Computed values

crystal & case & functional & remark & result \\
\hline
heterobilayer with SnSe2 on top of polar CuBiP2Se6 & √3×√3 on 1×1 cells, relative rotation 30°, lattice mismatch taken up by the polar layer, on switching its dipole from away from SnSe2 to toward it & optB86b-vdW & not checked against measurements & change in electrostatic potential difference (top vacuum minus bottom vacuum) 0.556 V; change in the site-averaged electrostatic potential difference (SnSe2 minus polar layer) 0.269 V \\
monolayer ZrS2 on a polar monolayer of CuGaP2Se6 & √3×√3 on 1×1 cells, rotated by 30°, the polar layer strained to fit, as the polar layer's dipole switches from away from ZrS2 to toward it & HSE06-D3(BJ) on r²SCAN+rVV10 geometries & not checked against measurements & change in electrostatic potential difference (top vacuum minus bottom vacuum) 0.668 V \\